Computed values

PBEsol+U run on MnTl2F4 in No. 139 finished: largest spin moment on one atom = 4.479 μB